{"compound": "PbBrI", "space_group": "P3m1", "method": "HSE06@PBE", "computed VBM–CBM gap [eV]": 3.1}